DFT results

- CuMg$_5$O$_6$ (P2/m, monoclinic): PBE mean distance from the Cu site to its 6 nearest neighbours 2.166 Å
- Cd$_3$CuO$_8$Sn$_2$ (Pm, monoclinic): PBEsol mean distance from the Cu site to its 6 nearest neighbours 2.239 Å